Pt$_{2}$In$_{3}$ (P-3m1, #164) (-3% uniaxial strain along [0001]) was studied in DFT (r2SCAN) (remark: doubtful), where its strain energy equals 8.130 meV/atom.
Sr$_{2}$Cu$_{3}$O$_{5}$ (Cmmm, #65) (-1% biaxial strain in the (010) plane) was studied in MACE-MPA-0 (machine-learned potential), where its strain energy equals 1.379 meV/atom and its average in-plane normal stress (+ tensile, − compressive) equals -1.655 GPa.
Within PET-MAD-S 1.6 (machine-learned potential), Y$_{2}$Pt (Pnma, #62) (-1% biaxial strain in the (100) plane) is found to have a strain energy of 1.730 meV/atom and an average in-plane normal stress (+ tensile, − compressive) of -1.119 GPa.
Within PET-OMat-S (machine-learned potential), TiPt$_{8}$ (I4/mmm, #139) (-1% uniaxial strain along [001]) is found to have a strain energy of 0.592 meV/atom and a uniaxial tensile stress (negative in compression) of -1.232 GPa.
Pd6Cu2B (Fm-3m) (+1% biaxial strain in the (001) plane) was studied in DFT (r2SCAN) (remark: doubtful), where its strain energy equals 1.088 meV/atom.
ordered Hf$_{2}$In$_{0.5}$Ga$_{0.5}$ (Cmmm, #65) (-1.2% uniaxial strain along [010]) was studied in PET-OMat-S (machine-learned potential), where its strain energy equals 0.490 meV/atom and its uniaxial tensile stress (negative in compression) equals -0.637 GPa.
Within PET-OMAD-S (machine-learned potential), V$_{5}$S$_{4}$ (I4/m, #87) (+1% uniaxial strain along [001], other dimensions held) is found to have a strain energy of 1.139 meV/atom and a uniaxial tensile stress (negative in compression) of 2.631 GPa.
Ti$_{2}$Co$_{3}$Al (P4/mmm, #123) (-2.25% biaxial strain in the (001) plane) was studied in DFT (LDA) (remark: doubtful), where its strain energy equals 2.833 meV/atom and its average in-plane normal stress (+ tensile, − compressive) equals -1.300 GPa.
Within DFT (r2SCAN), SrSi2-type barium disilicide (+1.5% biaxial strain in the (001) plane, other dimensions held) is found to have a strain energy of 4.387 meV/atom and an average in-plane normal stress (+ tensile, − compressive) of 1.863 GPa.
BaCaCdSb2 (Cmc21) (+2% uniaxial strain along [100]) was studied in DFT (r2SCAN), where its strain energy equals 2.657 meV/atom and its uniaxial tensile stress (negative in compression) equals 1.288 GPa.
MgZn2O3 (I-4m2) (-1% biaxial strain in the (110) plane) was studied in DFT (r2SCAN), where its strain energy equals 0.801 meV/atom and its average in-plane normal stress (+ tensile, − compressive) equals -1.071 GPa.
Pt2Al (Pnma) (-1.2% biaxial strain in the (010) plane) was studied in EAM (force field) (remark: doubtful: it relaxed to a cell whose proportions differ from the given one's by over 8%), where its strain energy equals 2.931 meV/atom and its average in-plane normal stress (+ tensile, − compressive) equals -2.643 GPa.